Simulation summary

| Formula | Symmetry | Case | Theory | Remark | Result |
|---|---|---|---|---|---|
| InGaZnO4 (IGZO) | #10 | nearest-neighbor Si_Ga–Si_Ga pair, Ga and Zn ordered in rows, charge +2, Ci but nearly C2h symmetry, local vibrational mode: the 7th highest of 8 | r²SCAN | - | kinetic energy distribution (KED) fraction for the more strongly contributing of 2 O atoms located 1.62 Å from the defect Si 0.06; mode kinetic energy fraction on O at 1.62 Å from the defect Si atom (lower value of 2 such neighbors) 0.04 |
| Mo(C6H6)(NH2)* on the Mo/N-terminated β-Mo2N(001) surface | - | - | optB88-vdW//rev-vdW-DF2 | the same calculation in rev-vdW-DF2 missed its lab check | E_f (vs. Mo(s), CH4(g), NH3(g), H2(g)) 4.56 eV |
| W native oxide, modeled as a-WO3 with 4.1 OH/nm² | - | MoCl5 adsorbed on a full inhibitor layer of bis(dimethylamino)dimethylsilane (bound by SiMe2(NMe2)2 + 2 H* → SiC4H13N* + C2H7N; 2.0 per nm²), less one molecule per cell,, 1.46 nm² of surface per supercell | transition-state theory on HSE06-D3(BJ)//r2SCAN+rVV10 | not checked against measurements; one patch of a glass that a learned potential made; with estimated vibrations | molecular desorption activation energy from the local Arrhenius slope at 400 °C 1.76 eV; common logarithm of k_des in s⁻¹ for the molecularly adsorbed species leaving intact at 250 °C 0.3; common logarithm of k_des in s⁻¹ for the molecularly adsorbed species leaving intact at 400 °C 4.1; common logarithm of k_des in s⁻¹ for the molecularly adsorbed species leaving intact at 550 °C 6.5 |
| product complex of the gas-phase protolysis Ni(CH2CHCH2)Cp + HCl → Ni(CH2CHCH2)Cl + CpH | - | multiplicity: singlet | PBE0-D3(BJ)//ωB97X-D3(BJ) | not checked against measurements | 298 K enthalpy referenced to the isolated reactants -39.0 kJ/mol |